Formula, System, Theory, Remark, Conduction band minimum below the vacuum level [eV]
Cd2PCl, "ultrathin sheet, uniaxial strain of +2.4% in the sheet plane, transverse to the shortest primitive vector", PBE+D3, doubtful, 4.38
SnO2, ultrathin sheet, PBE+D3(BJ), -, 5.73
WS2, "ultrathin sheet, uniaxial Δa/a_0 = +1%, with a the shortest lattice vector", DFT-PBE, -, 3.94
ZrNCl, ultrathin sheet, DFT-PBEsol, -, 4.75
MoO3, "ultrathin sheet, both in-plane lattice constants changed by +0.5%", TPSS, -, 6.75
PtTe2, sheet, DFT-r2SCAN, -, 4.06
Sb2S3, sheet, PBE+D3(BJ), -, 5.18
SnS2, "ultrathin sheet, both in-plane lattice constants changed by +4.5%", HSE06@PBE, -, 5.14
ordered W0.5Mo0.5Se2, "ultrathin sheet, both in-plane lattice constants changed by +3%", HSE03, -, 4.03
MgO, ultrathin sheet, DFT-PBE, -, 1.66
In5GaTe6, sheet, optB86b-vdW, -, 4.18
GeO, sheet, DFT-HSE06, -, 2.98